Relaxed structures from a DFT study of a Si dangling bond (backed by three Si) near the interface of HfSiO4 on Si(001)

They can include metastable forms and reference structures, such as a clean host or a free molecule. Learned potentials proposed many of the starting structures, and made any amorphous part.

A reaction's end (H6Hf19O88Si123), relaxed in HSE06:
236
Lattice="10.8885 0 0 0 10.8885 0 -1.2979 0.0441 32.6726" pbc="T T T"
O 1.192 3.947 0.101
O 3.593 6.825 0.097
O 9.248 1.436 0.165
Si 4.822 5.78 0.448
Si 0.244 5.237 0.475
Si 5.621 10.256 0.463
Si 8.106 2.508 0.639
Si 7.424 8.667 0.65
Si 10.349 0.353 0.708
Si 2.548 7.933 0.736
Si 2.272 2.897 0.77
Si 9.321 4.194 1.742
Si 6.478 1.251 1.773
Si 6.445 6.884 1.806
Si 3.84 4.164 1.917
Si 3.838 9.539 1.866
Si 9.182 9.585 1.903
Si 1.036 1.423 2.062
Si 1.097 6.742 2.072
Si 7.883 5.502 3.096
Si 2.464 0.007 3.24
Si 5.188 2.698 3.157
Si 10.552 8.187 3.234
Si 7.848 0.042 3.29
Si 10.572 2.86 3.298
Si 5.119 8.162 3.288
Si 2.5 5.443 3.394
Si 6.557 4.101 4.502
Si 3.802 1.399 4.581
Si 9.216 1.442 4.608
Si 9.184 6.831 4.571
Si 1.074 9.539 4.576
Si 6.492 9.547 4.625
Si 1.073 4.117 4.689
Si 3.814 6.843 4.704
Si 10.606 0.049 5.917
Si 5.21 5.444 5.942
Si 5.138 0.038 5.961
Si 2.437 2.724 5.982
Si 7.87 2.786 5.957
Si 10.568 5.504 5.962
Si 2.416 8.212 5.99
Si 7.855 8.184 5.965
Si 1.065 1.372 7.334
Si 6.509 1.409 7.299
Si 3.813 4.111 7.295
Si 9.231 4.131 7.333
Si 6.521 6.816 7.344
Si 1.044 6.853 7.32
Si 3.78 9.577 7.341
Si 9.242 9.57 7.276
Si 7.875 0.033 8.633
Si 2.433 5.481 8.633
Si 2.422 0.034 8.711
Si -0.294 2.756 8.678
Si 5.162 2.766 8.661
Si 7.882 5.475 8.714
Si -0.303 8.222 8.66
Si 5.143 8.194 8.684
Si 3.812 1.421 10.02
Si 9.204 1.388 10.017
Si 1.095 4.128 10.012
Si 3.76 6.833 10.031
Si 9.243 6.87 10.035
Si 1.051 9.545 10.048
Si 6.532 9.566 10.022
Si 6.5 4.11 10.056
Si -0.329 0.024 11.365
Si 5.174 0.06 11.362
Si 7.839 2.72 11.406
Si 2.482 2.797 11.374
Si -0.265 5.505 11.354
Si 5.129 5.487 11.391
Si 2.407 8.183 11.414
Si 7.877 8.208 11.407
Si 1.089 1.398 12.619
Si 9.235 4.137 12.648
Si 6.483 6.849 12.744
Si 3.816 9.584 12.687
Si 6.473 1.378 12.827
Si 3.82 4.139 12.812
Si 1.055 6.82 12.803
Si 9.22 9.576 12.784
Si -0.244 2.778 13.914
Si 2.431 0.059 13.985
Si 7.839 5.421 14.027
Si -0.334 8.189 14.141
Si 5.156 8.277 14.097
Si 5.143 2.768 14.227
Si 2.456 5.493 14.178
Si 7.832 10.886 14.183
Si 9.294 1.47 15.272
Si 1.046 4.058 15.4
Si 9.071 6.847 15.411
Si 1.139 9.577 15.375
Si 3.656 1.399 15.486
Si 3.845 6.911 15.494
Si 6.593 4.099 15.566
Si 6.499 9.52 15.645
Si -0.147 0.208 16.564
Si -0.512 5.324 16.555
Si 5.607 5.925 16.662
Si 8.349 2.984 16.788
Si 2.727 8.544 16.8
Si 4.881 10.804 16.805
Si 1.996 2.452 16.863
Si 7.316 7.601 16.864
O 9.355 4.22 17.212
O 0.884 1.28 17.318
O 3.835 9.655 17.5
H 9.97 10.354 17.59
O 0.298 6.195 17.655
H 5.133 5.571 18.02
O 5.351 0.814 18.099
O 8.213 2.082 18.11
O 2.077 8.204 18.262
O 2.361 2.962 18.353
O 7.644 7.671 18.464
H 6.987 5.482 19.015
Hf 0.595 7.154 19.299
H 7.323 4.955 19.436
O 3.163 0.637 19.621
Si 4.794 0.992 19.601
O -0.316 0.418 19.829
O 9.923 8.527 19.78
Hf 3.203 9.408 19.887
Hf 8.853 1.696 19.955
Hf 1.543 2.094 19.986
O 9.819 5.858 20.009
O 4.159 7.724 20.058
O 5.1 2.44 20.225
O -0.096 3.241 20.154
O 7.518 0.371 20.295
O 4.355 5.043 20.258
O 1.965 6.237 20.3
Hf 8.226 7.254 20.326
O 1.277 9.195 20.327
O 8.36 3.606 20.497
Si -0.224 9.814 20.505
O 5.211 10.53 20.462
Si 9.749 4.37 20.74
Si 3.528 6.369 20.721
Si 4.262 3.615 21.01
O 2.723 3.169 21.088
O 7.593 8.958 21.249
Si 6.631 10.342 21.43
O 7.049 6.228 21.689
O 1.393 0.939 21.882
O 3.178 9.757 22.047
O 9.34 1.631 22.105
O -0.608 9.883 22.065
O -0.887 4.724 22.305
O 3.629 6.597 22.296
O 9.292 7.337 22.324
O 4.917 3.869 22.503
O 6.928 0.546 22.644
O 5.747 9.233 22.6
Si 2.669 0.286 22.711
O 3.825 1.349 22.931
Si 8.027 1.649 23.119
Si 9.674 6.031 23.215
Hf 7.356 7.986 23.175
Hf -0.179 0.376 23.31
Hf 6.571 5.027 23.345
Hf 4.147 8.189 23.34
O 7.349 3.089 23.369
O 5.746 6.958 23.904
O 2.103 7.985 24.04
O 8.272 5.88 24.054
O 1.848 10.886 24.091
Hf 4.566 2.678 24.205
O 0.053 6.201 24.176
O 8.912 0.976 24.347
O 7.876 9.108 24.651
Si 1.349 6.818 24.89
O 5.666 1.304 25.025
O -0.229 10.021 24.959
O 5.629 4.372 25.171
O 2.435 5.658 25.226
O 3.975 9.215 25.182
O 3.01 3.116 25.336
Hf 1.744 9.433 25.728
Hf 8.861 10.301 25.796
Si 2.527 4.384 26.218
O 0.965 7.68 26.202
Si 5.912 1.094 26.583
Si 4.521 9.277 26.709
O 7.444 0.661 26.914
O 1.075 4.266 26.946
O -1.063 1.169 26.963
O 5.64 8.171 27.085
O 5.055 10.738 27.095
Hf 5.713 4.419 27.221
O 1.203 10.644 27.208
O 5.647 2.492 27.308
O 8.978 9.166 27.416
O 3.593 4.604 27.452
O 3.153 9.113 27.538
O 7.627 4.721 27.744
Si 0.205 0.773 27.826
O 1.121 2.011 28.414
Si 5.789 7.651 28.637
Hf 8.405 1.092 28.675
O 5.18 6.143 28.653
Hf 0.595 4.092 28.788
O 9.566 3.207 28.884
Si 8.469 8.889 28.913
Si 8.646 4.595 28.991
O 7.371 7.687 29.01
O 3.521 0.841 29.087
O -0.923 5.602 29.074
O -0.592 0.295 29.188
O 7.844 10.267 29.472
Si 2.295 1.692 29.596
O 5.257 3.812 29.555
O 4.892 8.559 29.604
Hf 3.678 5.038 29.714
O 1.614 5.712 29.652
Hf 3.343 9.777 29.689
O 7.179 2.075 29.785
O -1.093 8.503 29.833
O 2.401 3.305 29.898
O 1.605 8.786 29.941
O 7.727 4.546 30.333
Si 6.555 3.395 30.434
Hf 0.17 7.013 30.412
O 1.56 0.675 30.629
Hf 0.181 10.101 30.756
O 3.963 5.387 31.604
O 3.844 10.263 31.587
O -0.948 6.101 31.741
O 6.124 3.188 31.967
H 6.554 8.31 31.956
O 0.406 8.424 32.068
O -1.046 10.786 32.073
H 1.669 2.242 32.344

A reaction's end (H6Hf19O88Si123), relaxed in HSE06:
236
Lattice="10.8885 0 0 0 10.8885 0 -1.2979 0.0441 32.6726" pbc="T T T"
O 1.189 3.948 0.101
O 3.593 6.826 0.097
O 9.248 1.437 0.165
Si 4.822 5.781 0.448
Si 0.243 5.238 0.474
Si 5.621 10.257 0.463
Si 8.106 2.509 0.639
Si 7.423 8.668 0.65
Si 10.349 0.354 0.708
Si 2.548 7.934 0.736
Si 2.27 2.898 0.769
Si 9.32 4.195 1.742
Si 6.478 1.252 1.772
Si 6.444 6.885 1.806
Si 3.839 4.165 1.916
Si 3.837 9.54 1.866
Si 9.181 9.586 1.902
Si 1.035 1.424 2.062
Si 1.097 6.743 2.072
Si 7.882 5.503 3.096
Si 2.463 0.009 3.24
Si 5.187 2.699 3.156
Si 10.551 8.188 3.233
Si 7.847 0.043 3.289
Si 10.571 2.862 3.298
Si 5.118 8.163 3.288
Si 2.5 5.444 3.393
Si 6.556 4.102 4.502
Si 3.801 1.401 4.581
Si 9.215 1.443 4.608
Si 9.183 6.832 4.571
Si 1.074 9.54 4.576
Si 6.491 9.548 4.624
Si 1.072 4.118 4.689
Si 3.814 6.844 4.703
Si 10.605 0.05 5.917
Si 5.21 5.445 5.942
Si 5.138 0.04 5.961
Si 2.436 2.726 5.981
Si 7.869 2.787 5.957
Si 10.568 5.505 5.962
Si 2.415 8.213 5.99
Si 7.855 8.185 5.965
Si 1.065 1.374 7.334
Si 6.508 1.411 7.299
Si 3.812 4.113 7.295
Si 9.23 4.133 7.333
Si 6.52 6.817 7.344
Si 1.043 6.854 7.319
Si 3.779 9.578 7.341
Si 9.241 9.571 7.276
Si 7.874 0.035 8.633
Si 2.433 5.483 8.633
Si 2.421 0.035 8.711
Si -0.295 2.757 8.678
Si 5.161 2.768 8.661
Si 7.881 5.477 8.714
Si -0.303 8.223 8.66
Si 5.143 8.196 8.684
Si 3.811 1.423 10.02
Si 9.204 1.39 10.017
Si 1.094 4.13 10.012
Si 3.759 6.834 10.031
Si 9.242 6.871 10.035
Si 1.05 9.546 10.048
Si 6.531 9.568 10.022
Si 6.499 4.111 10.056
Si -0.33 0.026 11.365
Si 5.173 0.062 11.362
Si 7.838 2.722 11.406
Si 2.481 2.799 11.374
Si -0.266 5.506 11.354
Si 5.129 5.489 11.391
Si 2.407 8.184 11.414
Si 7.877 8.209 11.407
Si 1.089 1.399 12.619
Si 9.234 4.138 12.648
Si 6.483 6.85 12.744
Si 3.815 9.585 12.687
Si 6.472 1.379 12.827
Si 3.82 4.14 12.811
Si 1.054 6.822 12.803
Si 9.219 9.578 12.784
Si -0.245 2.78 13.914
Si 2.431 0.06 13.985
Si 7.839 5.422 14.027
Si -0.334 8.191 14.141
Si 5.156 8.278 14.097
Si 5.142 2.769 14.227
Si 2.455 5.495 14.178
Si 7.832 10.888 14.183
Si 9.293 1.472 15.272
Si 1.046 4.059 15.4
Si 9.071 6.849 15.411
Si 1.139 9.579 15.375
Si 3.655 1.401 15.486
Si 3.845 6.913 15.494
Si 6.592 4.1 15.566
Si 6.498 9.521 15.645
Si -0.148 0.21 16.564
Si -0.512 5.326 16.555
Si 5.607 5.926 16.661
Si 8.348 2.986 16.789
Si 2.726 8.545 16.8
Si 4.88 10.806 16.805
Si 1.996 2.454 16.864
Si 7.315 7.603 16.863
O 9.354 4.222 17.212
O 0.884 1.282 17.319
O 3.834 9.656 17.499
H 9.969 10.357 17.59
O 0.298 6.197 17.655
H 5.131 5.572 18.02
O 5.351 0.815 18.099
O 8.213 2.084 18.111
O 2.077 8.205 18.262
O 2.361 2.963 18.353
O 7.644 7.672 18.463
H 6.993 5.491 19.019
Hf 0.595 7.156 19.3
H 7.325 4.963 19.442
O 3.163 0.638 19.621
Si 4.794 0.993 19.601
O -0.317 0.419 19.829
O 9.923 8.528 19.78
Hf 3.203 9.409 19.887
Hf 8.853 1.697 19.955
Hf 1.543 2.095 19.986
O 9.82 5.859 20.008
O 4.159 7.725 20.058
O 5.099 2.441 20.224
O -0.096 3.242 20.154
O 7.518 0.372 20.295
O 4.355 5.044 20.257
O 1.965 6.239 20.3
Hf 8.225 7.255 20.325
O 1.277 9.196 20.327
O 8.36 3.608 20.498
Si -0.225 9.815 20.505
O 5.211 10.531 20.462
Si 9.749 4.371 20.74
Si 3.529 6.37 20.721
Si 4.262 3.616 21.01
O 2.722 3.17 21.087
O 7.592 8.959 21.249
Si 6.631 10.343 21.43
O 7.049 6.229 21.689
O 1.393 0.94 21.881
O 3.178 9.758 22.047
O 9.34 1.632 22.105
O -0.608 9.884 22.065
O -0.885 4.725 22.305
O 3.63 6.597 22.296
O 9.292 7.338 22.323
O 4.917 3.87 22.503
O 6.929 0.547 22.644
O 5.747 9.234 22.6
Si 2.669 0.287 22.711
O 3.825 1.35 22.931
Si 8.027 1.649 23.119
Si 9.675 6.032 23.215
Hf 7.356 7.987 23.175
Hf -0.179 0.377 23.311
Hf 6.57 5.027 23.345
Hf 4.147 8.19 23.34
O 7.348 3.09 23.369
O 5.746 6.959 23.905
O 2.103 7.987 24.039
O 8.271 5.88 24.054
O 1.848 10.888 24.091
Hf 4.567 2.679 24.204
O 0.052 6.203 24.177
O 8.912 0.977 24.348
O 7.877 9.109 24.651
Si 1.349 6.819 24.89
O 5.667 1.306 25.024
O -0.229 10.022 24.959
O 5.629 4.373 25.171
O 2.435 5.658 25.225
O 3.974 9.215 25.183
O 3.011 3.117 25.336
Hf 1.744 9.434 25.728
Hf 8.861 10.302 25.796
Si 2.528 4.385 26.218
O 0.966 7.681 26.202
Si 5.913 1.095 26.582
Si 4.521 9.278 26.709
O 7.444 0.661 26.914
O 1.076 4.267 26.946
O -1.063 1.17 26.963
O 5.641 8.173 27.085
O 5.054 10.74 27.094
Hf 5.713 4.421 27.221
O 1.202 10.644 27.209
O 5.648 2.494 27.308
O 8.977 9.167 27.416
O 3.593 4.606 27.451
O 3.153 9.114 27.538
O 7.628 4.723 27.744
Si 0.204 0.774 27.827
O 1.121 2.012 28.413
Si 5.788 7.653 28.637
Hf 8.405 1.093 28.675
O 5.179 6.145 28.653
Hf 0.596 4.093 28.787
O 9.566 3.209 28.884
Si 8.469 8.891 28.913
Si 8.646 4.597 28.991
O 7.371 7.688 29.011
O 3.523 0.842 29.086
O -0.923 5.604 29.073
O -0.592 0.297 29.189
O 7.844 10.268 29.472
Si 2.296 1.693 29.594
O 5.258 3.814 29.554
O 4.892 8.56 29.604
Hf 3.678 5.039 29.714
O 1.614 5.712 29.652
Hf 3.342 9.779 29.689
O 7.179 2.077 29.785
O -1.093 8.504 29.834
O 2.401 3.306 29.898
O 1.605 8.786 29.941
O 7.727 4.548 30.333
Si 6.556 3.397 30.433
Hf 0.171 7.015 30.411
O 1.562 0.674 30.627
Hf 0.181 10.102 30.756
O 3.963 5.388 31.603
O 3.844 10.265 31.587
O -0.948 6.103 31.741
O 6.124 3.19 31.967
H 6.554 8.311 31.955
O 0.406 8.425 32.068
O -1.045 10.788 32.073
H 1.666 2.243 32.342
